Simulation summary

According to PBE, Ga3Al2N2As3 (R3m, No. 160) (-2.25% uniaxial strain along [0001]) has a DOS within ~0.2 eV of E_F of 0.080 states/eV per atom, an E_strain of 4.819 meV per atom and a uniaxial tensile stress (negative in compression) of -3.711 GPa.

According to PBEsol, FeGa2Te4 (P-42m, No. 111) (at 3 GPa) has a DOS within ~0.4 eV of E_F of 0.477 states/eV per atom and a largest single-site spin moment (m_max) of 2.845 μ_B.